Computed values

At the DFT-HSE06 level, Y2PdGe2 (space group C2/m) shows a maximum absolute site-projected moment within Y spheres of 0.15 μ_B.